Computed values

At the r2SCAN+rVV10 level, ordered MoTe₁.₅Se₀.₅ (Pm, no. 6) shows an elastic tensor component C44 of 9.4 GPa, an elastic tensor component C55 of 9.5 GPa, an elastic tensor component C66 of 56.1 GPa, an elastic tensor component C15 of 3.4 GPa, an elastic tensor component C25 of -3.5 GPa and an elastic tensor component C35 of -0.4 GPa.